## Ag5Al3 (space group #115), point defect Si_Al (next to 8 Ag and 4 Al), 1 in 12
LAK results
DOS within ~0.4 eV of E_F: 0.268 states/eV per atom

## La2Ni4AlP3 (space group #115), point defect Al_P⁰ (4-fold site), 30-atom cell, from the pure elements
DFT-LDA results
remark: doubtful: it includes the strain energy of another functional's geometry
formation enthalpy: 0.5 eV